| Compound | Space group | Theory | Calculated band gap [eV] |
|---|---|---|---|
| Ba3Bi2O5Se | P4/mmm, tetragonal | GW (G0W0 from HSE06) | 0.9 |
| Rb2SnBrCl3I2 | Fmm2, orthorhombic | DSH | 3.8 |